Simulation summary

* NiCsO₂ (Cmcm), ferromagnetic (001) planes stacked antiferromagnetically: hybrid DFT (HSE06) largest spin moment on one atom 0.850 μB
* C₄H₁₀Br₂CuN₁₀ (P1̄), at a pressure of 8 GPa: r2SCAN+D3(BJ) lowest optical phonon at the zone centre (negative if imaginary) 78.15 cm⁻¹
* PtRh5Al6 (Cmmm): PET-OMat-S (machine-learned potential) energy of formation -1.05 eV per atom
* ScOs2 (Fd-3m): DFT-PBEsol bulk modulus 251 GPa
* NiZr₂Si₃ (P6₃/mmc): hybrid DFT (HSE06) lowest optical phonon at the zone centre (negative if imaginary) 110.1 cm⁻¹
* Hg₂PdK₂Cl₈ (C2/m): WC (remark: doubtful: it relaxed to a cell whose proportions differ from the given one's by over 8%) volume 24.2 Å³ per atom
* TiSiO₄ (I4₁/a), uniaxially strained by +4.5% along [110]: G0W0+BSE binding energy of the lowest direct exciton 0.648 eV, energy of the lowest bright exciton 3.307 eV, refractive index at 589 nm with excitons 2.432
* KLiPb2S3 (Cm): DFT-PBEsol mean electron mass 0.64 electron masses